Calculated properties

Q: What does DD-PBE0 on HSE06 geometries give for the Zn–vacancy complex (Zn(Al)–V(N)) in AlN (charge +1, spin 1/2, about Cs symmetry, nucleus: Al with 3 N at 1.84 to 1.85 Å, with the most spin, mean of 2 alike) (remark: the isotropic part lacks core polarization)?
A: The a_iso(²⁷Al) is 70.5 MHz and the axial part b of the aluminum-27 hyperfine interaction (A∥ = A_iso + 2b) is 13.9 MHz.